First-principles data

[r2SCAN+rVV10] BiAlSe3 (Ama2): mean Bader basin volume V_Bader of Bi = 24.2 Å^3, mean Bader basin volume V_Bader of Al = 6.7 Å^3, mean Bader basin volume V_Bader of Se = 38.3 Å^3
[r²SCAN] AlBaPt (Pnma): mean Bader basin volume V_Bader of Ba = 28.5 Å^3, mean Bader basin volume V_Bader of Pt = 39.2 Å^3, mean Bader basin volume V_Bader of Al = 14.0 Å^3
[r²SCAN] Y2AgAu2 (P4/mbm): mean Bader basin volume V_Bader of Y = 15.6 Å^3, mean Bader basin volume V_Bader of Ag = 26.2 Å^3, mean Bader basin volume V_Bader of Au = 28.5 Å^3
[r²SCAN] Zr5RhZn4 (P4/mmm): mean Bader basin volume V_Bader of Zr = 16.1 Å^3, mean Bader basin volume V_Bader of Rh = 22.6 Å^3, mean Bader basin volume V_Bader of Zn = 19.7 Å^3